Ag1 Cd2 Ga1 S2 Se2 (Cm), 300 K / r2SCAN+rVV10 / lattice thermal conductivity: 0.97 W/(m K) / isotopically pure lattice thermal conductivity: 0.98 W/(m K) / lattice thermal conductivity in 100 nm grains: 0.77 W/(m K) / lattice thermal diffusivity: 0.62 mm²/s / isochoric heat capacity: 1.58 MJ/(m³ K) / heat capacity weighted anharmonic linewidth percent of frequency: 4.2
Al1 In1 O3 (Pnma), hole carriers / r2SCAN+SOC / Seebeck coefficient at 600 K (doping 1e+18 per cm³): 832 μV/K / Seebeck coefficient at 600 K (doping 1e+19 per cm³): 634 μV/K / Seebeck coefficient at 600 K (doping 1e+20 per cm³): 436 μV/K / Seebeck coefficient at 600 K (doping 1e+21 per cm³): 244 μV/K
zirconium pentatelluride (ZrTe₅) (Cm) / HSE06+SOC / undoped conductivity over relaxation time (third, 300 K): 0.0012 ×10¹⁸ per Ω m s / undoped conductivity over relaxation time (third, 600 K): 0.047 ×10¹⁸ per Ω m s / undoped conductivity over relaxation time (third, 900 K): 0.22 ×10¹⁸ per Ω m s
Ca2CuZn2P3 (P63/mmc), electrons / HSE06+SOC / Seebeck coefficient at 300 K (doping 1e+18 per cm³): -575 μV/K / Seebeck coefficient at 300 K (doping 1e+19 per cm³): -378 μV/K / Seebeck coefficient at 300 K (doping 1e+20 per cm³): -194 μV/K / Seebeck coefficient at 300 K (doping 1e+21 per cm³): -59 μV/K